Calculated properties

Task: estimate the HSE06 hybrid DFT result for Cu on Hf's site in HfZrO4 in Pc (net spin 3 μB at charge +2 and 4 μB at charge +1, in a metastable form at charge +1) (remark: the same atoms are lower as another defect; one charge is never the lowest (negative U)).
Answer: mass-weighted atomic displacement between the relaxed +2 and +1 charge states 3.14 amu^½ Å and maximum atomic displacement between charge states +2 and +1 0.28 Å

Task: estimate the r2SCAN meta-GGA result for a Zn atom (bonded to 5 O; 3.74 Å from the defect) at an O vacancy (charge 0; the missing O was bonded to 3 In; nearest metals In at 1.8 Å, In at 1.8 Å, In at 2.1 Å, Ga at 3.6 Å and Zn at 3.7 Å) in amorphous 3:1:2 indium-gallium-zinc oxide (remark: such values missed their lab check; a learned potential made the glass).
Answer: ⁶⁷Zn NMR quadrupolar coupling parameter C_Q 12.3 MHz and electric field gradient asymmetry parameter 0.82

Q: What does r2SCAN meta-GGA give for N at the Σ13 (431)[-111] symmetric tilt grain boundary in bcc Mo (most favorable interstitial site, 1 solute per 1.01 nm² of boundary) (remark: this method missed its lab check)?
A: The energy change on moving the solute from an interstitial site in bulk Mo to the segregation site is -1.66 eV.

Q: What does RPBE//r²SCAN+rVV10 give for the reaction H(surface) + HF(g) → F(surface) + H2(g) on Si0.5Ge0.5(100)-(2×1), with one H on each dimer atom, after replacing 4.9 H per nm² by F (1.23 nm² cell) (remark: r2SCAN+rVV10 missed its lab check on metals; a rebuilt layer, which a real surface needn't reach; one random arrangement of the alloy)?
A: The average reaction energy from zero to this coverage is -0.77 eV and the average ΔE of reaction over the coverage range from 3.3 per nm² to the present coverage is -0.60 eV.

Task: estimate the rev-vdW-DF2 result for an ordered monolayer of the phosphonic acid C11H23O3P (R-PO(OH)2 → RPO3H* + ½ H2, R = undec-10-enyl) on clean cobalt (0001) surface (remark: not checked against measurements; a small difference, which magnifies errors).
Answer: differential reaction energy per molecule from 3.17 to 3.81 molecules/nm² (negative = favorable) -2.3 eV and differential reaction energy per molecule from 3.81 to 4.76 molecules/nm² (negative = favorable) -2.9 eV

Task: estimate the r²SCAN on HSE06 geometries result for C on Al's site next to interstitial H in α-Al2O3 in R-3c (charge +1, spin 1/2, about C1 symmetry) (remark: this charge is never the stable one).
Answer: spin population summed over all Al atoms 0.04 electrons, spin population summed over all C atoms 0.68 electrons, spin population summed over all H atoms 0.01 electrons and spin population summed over all O atoms 0.27 electrons

Task: estimate the r²SCAN+rVV10 result for the reaction Si-Si + HF → Si-F + H-Si of one molecule with one Si-Si bond in hydrogenated amorphous SiC with 42 atomic percent hydrogen (simulated as Si40C44H60) (at one 2.48 Å bond picked as typical, with the attacked Si bonded to 3 C and 1 Si, and the leaving Si to 3 C and 1 Si at angles of 99°, 107° and 110° to the bond, with the molecule beside it, before it reacts) (remark: the glass is a bond-switching model).
Answer: distance between the attacked and leaving Si atoms 2.48 Å, Si–F distance (attacked atom to the molecule's F) 5.28 Å, distance between the F of the molecule and the transferred H 0.97 Å and leaving Si–transferred H separation 5.51 Å

Task: estimate the HSE06 on r²SCAN geometries result for an O atom (bonded to 1 In, 1 Ga and 2 Zn; 2.64 Å from the defect) at an O vacancy holding one H (charge +1; as H on metal; the missing O was bonded to 3 In and 1 Ga; nearest metals In at 2.1 Å, Ga at 2.2 Å, In at 2.3 Å, In at 2.7 Å and Zn at 3.0 Å) in amorphous 4:1:1 indium-gallium-zinc oxide (remark: such values missed their lab check; a learned potential made the glass).
Answer: C_Q (e²qQ/h) of ¹⁷O 2.68 MHz

Task: estimate the scalar-relativistic r²SCAN result for an isolated Si⁰–Ag⁰ atom pair (state: lowest found, energy reference: free atoms) (remark: not checked against measurements).
Answer: pair potential V(r) at r = 1.1 Å 62.40 eV, pair potential V(r) at r = 1.2 Å 38.81 eV, pair potential V(r) at r = 1.3 Å 24.27 eV, pair potential V(r) at r = 1.4 Å 15.07 eV, pair potential V(r) at r = 1.5 Å 9.115 eV and pair potential V(r) at r = 1.6 Å 5.071 eV

Q: What does ωB97M-V//ωB97X-D3(BJ) give for loss of F⁻ from gaseous ZrF4(NH3)⁻ to give ZrF3(NH3) (remark: not checked against measurements; the ion is at best metastable; a dipole-bound anion wouldn't show in this basis)?
A: The reaction energy for dissociation at 0 K is 3.36 eV.

Task: estimate the rev-vdW-DF2 result for the (101) face of Ni2Si in Pnma (outer planes as cut: Si/Ni/Ni/Si at depths of 0.0/0.3/1.1/1.4 Å, axes: 5.0 × 3.7 × 7.0 Å) (remark: not checked against measurements).
Answer: WF 4.65 eV
In the lab, Ni2Si (Pnma) shows a work function of 4.94 eV.

Task: estimate the TASK result for hydrogen interstitial close to the amorphous HfO2/amorphous Al2O3 interface (on the a-Al2O3 side, 0.3 Å from interface 2, bonds: 1 O at charge +1, 2 Hf at charge -1) (remark: one site in one model; not converged with the cell's size; its depth differs with its charge; the same calculation in HSE06 missed its lab check).
Answer: disproportionation energy U_eff for 2 D^q → D^(q+1) + D^(q−1), q = 0 -3.86 eV

Q: What does r2SCAN meta-GGA give for bulk ZnO (P63mc) in which germanium occupies 2.78% of the zinc positions (impurity density 1.2×10²¹ cm⁻³) (periodic charge-neutral doping, pristine r2SCAN lattice constants, SOC not included) (remark: the same calculation in HSE06 missed its lab check)?
A: The electron effective mass from the plasma frequency is 0.574 m₀ and the unscreened plasma frequency is 2.38 eV.

Task: estimate the CCSD(T)//PBE0-D3(BJ) result for the gas-phase reaction MoOF3 + NH3 → MoOF2(NH2) + HF (remark: not checked against measurements; the saddle lies below the separated products; the barrier from the reactants' complex may be much higher).
Answer: single-step enthalpy barrier at 298 K from separated reactants 8.9 kJ mol⁻¹

Task: estimate the r2SCAN meta-GGA result for a free-standing 1.77 nm thick (111) film of RuSi in Pm-3m (21 atomic layers, both faces Si-terminated, 300 K, current along [1-21]) (remark: not checked against measurements).
Answer: ballistic conductance per unit width G/W 9.34 G₀/nm, area-normalized ballistic conductance 0.409 ×10¹⁵ S/m², conductance per unit cross section relative to bulk in the ballistic limit 0.944 and conductivity relative to bulk at the same constant relaxation time 0.701

Q: What does r²SCAN on HSE06 geometries give for a vacant O site complexed with a vacant Hf site (Va_{O}–Va_{Hf}) in HfSiO4 in I4_1/amd (charge -3, spin 1/2, about Cs symmetry, nucleus: O with 1 Si at 1.63 Å and 2 Hf at 2.19 to 2.28 Å, 1.63 Å from the atom with the most spin)?
A: The net unpaired spin inside the atomic Voronoi polyhedron is 0.094 electrons.

Task: estimate the LAK on r²SCAN+rVV10 geometries result for 2H-WSe2 (P63/mmc) with Nb on 3.12% of the W sites (5.0×10²⁰ cm⁻³) (bulk layered crystal, periodic array of neutral dopants, at the undoped r2SCAN+rVV10 lattice, no spin-orbit coupling) (remark: the same calculation in HSE06 missed its lab check).
Answer: rigid-band optical effective mass of the undoped host along the c axis at the same hole density 1.08 m₀ and optical (conductivity) effective mass of holes normal to the c axis (undoped host, RBA, same carrier density) 0.754 m₀

Q: What does CCSD(T)//ωB97X-D3(BJ) give for the gas-phase ion-pair formation e⁻ + OsOCl → OsCl⁺ + O⁻ + e⁻ (remark: not checked against measurements; some of this molecule's thresholds have a large triples correction)?
A: The reaction threshold energy from thermochemistry at 0 K is 13.32 eV.

Q: What does HSE06 on r²SCAN geometries give for an O atom (bonded to 4 In; 3.84 Å from the defect) at an O vacancy (charge +2; the missing O was bonded to 2 In and 1 Ga; nearest metals In at 2.0 Å, In at 2.2 Å, Ga at 2.3 Å, In at 3.6 Å and Zn at 3.8 Å) in amorphous In-Ga-Zn oxide (In:Ga:Zn = 10:1:1) (remark: such values missed their lab check; a learned potential made the glass; includes a lasting rearrangement of the glass)?
A: The C_Q (e²qQ/h) of ¹⁷O is 1.65 MHz.

Task: estimate the r2SCAN meta-GGA result for the Σ83 (119)[1-10] symmetric tilt grain boundary in rock-salt HfN (remark: not checked against measurements; may depend on the cell's size).
Answer: Griffith work of fracture to the crystal's plain, relaxed surfaces 1.95 J/m²

Task: estimate the r2SCAN meta-GGA result for Al_i in amorphous SiO2 (q = +1, midgap Fermi level, mean over the most stable site in each supercell) (remark: not checked against measurements; a learned potential made the glass).
Answer: solution energy referenced to bulk Al 0.61 eV and solution energy with a gas-phase Al atom as reference -2.97 eV

Task: estimate the PBEsol (partly with r²SCAN force constants) + T-matrix and Boltzmann transport result for Mo on the In site (Mo_{In}) in InP (q = +1, S = 2/2, without phonon–carrier scattering, n_def = 1×10²⁰ cm⁻³) (remark: the same calculation in r2SCAN missed its lab check on dopants that give free carriers; the defect's scattering is probably a little low; leaves out scattering by the defect's spin or reorientation).
Answer: lattice thermal conductivity κL at 200 K 39.8 W/m-K, lattice thermal conductivity κL at 400 K 20.9 W/m-K and lattice thermal conductivity κL at 600 K 13.6 W/m-K

Task: estimate the r²SCAN+rVV10 result for one HF molecule in porous OSG (SiCOH) network of composition Si27C18O45H54 with three Si atoms for every two methyl groups (at the limiting aperture of a single model cell, centered 2.18 Å from the closest atom of the undeformed glass, with a nearest contact of 2.25 Å from diffusant H to network H) (remark: not checked against measurements; the glass is a bond-switching model; a lower path may be missing).
Answer: permeation activation energy EP (maximum along the most favorable pathway through the glass, measured from the free gas) -0.24 eV, activation energy for diffusion, from the most stable site to the top of the easiest path through the glass 0.29 eV and ΔE_ZPE for the barrier to permeation 0.03 eV

Task: estimate the PBEsol on rescaled r²SCAN geometries result for a suspended (111)-oriented film, 1.86 nm in thickness, of Cu in Fm-3m (9-atomic-layer slab, ordered H adsorption on the top side at a coverage of 9 × 10¹⁴ atoms/cm²) (remark: this method missed its lab check on elements' work functions).
Answer: work function Φ averaged over both faces 4.92 eV